{"formula": "MgZn3F8", "sg": "Cm", "case": "negative charge carriers (e⁻)", "xc": "r2SCAN + spin-orbit coupling", "Seebeck coefficient at 900 K (doping 1e+18 per cm³) [μV/K]": -554, "Seebeck coefficient at 900 K (doping 1e+19 per cm³) [μV/K]": -357, "Seebeck coefficient at 900 K (doping 1e+20 per cm³) [μV/K]": -172}
{"formula": "zinc-blende GaSb", "sg": "F-43m", "case": "holes", "xc": "HSE06 + spin-orbit coupling", "Seebeck coefficient at 900 K (doping 1e+18 per cm³) [μV/K]": 315, "Seebeck coefficient at 900 K (doping 1e+19 per cm³) [μV/K]": 344, "Seebeck coefficient at 900 K (doping 1e+20 per cm³) [μV/K]": 172}